Formula, System, Method, Remark, Result
Mo at the Rh(111)/TiN(111) coincidence interface with N-terminated TiN, "solute coverage 1 atom per 1.00 nm², 16:13 coincidence cell, 13.9° rotation, TiN strained -0.4% and -0.4%", PBEsol, "the same calculation in r2SCAN missed its lab check; an idealized interface, with no sites tried inside the TiN", Rice-Wang change in the work of separation per solute atom (negative if embrittling) (solute on the Rh fracture surface) 0.45 eV
fluorine at the Σ9 (114)[1-10] symmetric tilt grain boundary in fcc copper, one impurity atom per 1.08 nm², r2SCAN, only its sign was checked against measurements, Rice-Wang change in the work of separation per solute atom (negative if embrittling) (solute at its most stable site on either fracture surface) -2.19 eV; change in the work of separation per area (solute at its most stable site on either fracture surface) -0.32 J/m²
titanium substituting for silicon at the Σ5 (310)[001] symmetric tilt grain boundary in fluorite CoSi2, one impurity atom per 0.89 nm², RPBE, not checked against measurements; the host has moments that may be an artifact; the fracture surfaces are metastable, Rice-Wang change in the work of separation per solute atom (negative if embrittling) (solute at its most stable site on either fracture surface) 0.03 eV
Y segregant at the Σ3 (111)[1-10] STGB in bcc Mo, one impurity atom per 0.69 nm², r2SCAN, only its sign was checked against measurements, Rice-Wang change in the work of separation per solute atom (negative if embrittling) (solute left where the cleavage finds it) -0.24 eV; change in the work of separation per area (solute left where the cleavage finds it) -0.06 J/m²
Sn on the Cu site at the (112)[1-10] symmetric tilt grain boundary in θ-CuAl2, one impurity atom per 0.83 nm², r2SCAN, not checked against measurements; the fracture surfaces are metastable, Rice-Wang change in the work of separation per solute atom (negative if embrittling) (solute at its most stable site on either fracture surface) -2.17 eV; change in the work of separation per area (solute at its most stable site on either fracture surface) -0.42 J/m²; free-surface segregation energy from a substitutional site in bulk CuAl2 (negative if bound) (solute at its most stable site on either fracture surface) -2.61 eV
Zr at the (11-21)[1-100] symmetric tilt grain boundary of hcp Ru, one impurity atom per 0.84 nm², RPBE, only its sign in r2SCAN was checked against measurements, Rice-Wang change in the work of separation per solute atom (negative if embrittling) (solute left where the cleavage finds it) -0.81 eV
Si substituting for Hf at the (100) twin boundary in monoclinic HfO2, "q = 0, areal solute density of 1 per 1.10 nm²", HSE06, not checked against measurements, Rice-Wang change in the work of separation per solute atom (negative if embrittling) (solute left where the cleavage finds it) -0.31 eV
Cl on the Mo site at the tetragonal MoSi2(110)/TiN(001) coincidence interface, "solute coverage 1 atom per 1.06 nm², 6:12 coincidence cell, 1.7° rotation, TiN strained 2.7% and -3.8%", PBEsol, "the same calculation in r2SCAN missed its lab check; an idealized interface, with no sites tried inside the TiN; a lower, rearranged form on a fracture surface isn't counted", Rice-Wang change in the work of separation per solute atom (negative if embrittling) (solute on the MoSi2 fracture surface) -1.87 eV
Si at the coincidence interface of Ir(111) with Ti(0001), "one solute atom per 1.02 nm², matched at 16:13 surface cells, rotated by 13.9°, Ti strained by 2.7% and 2.7%", PBEsol, "the same calculation in r2SCAN missed its lab check; an idealized interface, with no sites tried inside the Ti; the interface's composition is only metastable; a lower structure may exist; the conductor would break within itself first", Rice-Wang change in the work of separation per solute atom (negative if embrittling) (solute on the Ti fracture surface) -0.02 eV
Mn in place of an interfacial Sc atom in the Al3Sc(111)/Ru(0001) coincidence cell, "solute coverage 1 atom per 0.87 nm², 3:13 coincidence cell, 16.1° rotation, Ru strained 2.7% and 2.7%", PBEsol, "the same calculation in r2SCAN missed its lab check; an idealized interface, with no sites tried inside the Ru; the conductor would break within itself first", Rice-Wang change in the work of separation per solute atom (negative if embrittling) (solute on the Ru fracture surface) 1.88 eV
V-doped Σ11 (113)[1-10] symmetric tilt grain boundary in fcc Rh, one impurity atom per 0.84 nm², RPBE, only its sign in r2SCAN was checked against measurements, Rice-Wang change in the work of separation per solute atom (negative if embrittling) (solute at its most stable site on either fracture surface) -0.08 eV
Nb at the coincidence interface of Mo(110) with Ti(0001), "one solute atom per 1.05 nm², matched at 15:14 surface cells, rotated by 0.4°, Ti strained by 1.4% and -0.6%", PBEsol, "the same calculation in r2SCAN missed its lab check; an idealized interface, with no sites tried inside the Ti; the partner has distorted; may depend strongly on the coverage", Rice-Wang change in the work of separation per solute atom (negative if embrittling) (solute on the Mo fracture surface) 0.17 eV